DFT results

Crystal, Symmetry, Case, Functional, Remark, Mean outward relaxation of the nearest neighbours around the defect [Å], Greatest distance moved by any host atom [Å]
CaNi3Al2, P6/mmm, "neutral Al-on-Ni antisite, 36-atom cell", r²SCAN, -, 0.032, 0.136
Ti3Rh2NiGaAl2, Amm2, "neutral V(Ti) defect (site 2 of 2), 27-atom cell", r²SCAN, -, -0.041, 0.243
NbNi2Sn, Fm-3m, "neutral V(Nb) defect, 32-atom cell", r²SCAN, -, 0.133, 0.133
ordered MoS0.25Te1.75, P1, "neutral V(Mo) defect (site 4 of 4), 24-atom cell", r2SCAN+rVV10, -, -0.029, 0.486
SrCo2Ga5, Immm, "neutral V(Ga) defect (8-fold site), 32-atom cell", PBEsol, -, -0.042, 0.151
PuReB2, Pnma, "neutral Re(Pu) defect, 32-atom cell", PBEsol, -, -0.038, 0.204
Ni2CuAl5, R3m, "neutral Al(Ni) defect (6-fold site), 32-atom cell", r²SCAN, -, 0.127, 0.149
Nb2VW, P4/mmm, "neutral v(Nb) defect, 32-atom cell", r²SCAN, not the ground state; doubtful, -0.072, 0.095